DFT results

## Nb3YC3 (P1, #1)
r2SCAN meta-GGA results
ρ: 6.87 g/cm^3
formation energy ΔEcp relative to the most competing phases: 13 meV atom⁻¹
energy of cohesion: 7.23 eV per atom
Fermi-level density of states: 0.29 per eV per atom

## CaZn3Fe8O16 (C2)
r2SCAN+U results
ρ: 5.05 g/cm^3
formation energy ΔEcp relative to the most competing phases: 28 meV atom⁻¹